First-principles data

compound; space group; theory; bulk modulus [GPa]
Er2YbS4; Pnma; DFT-r2SCAN; 73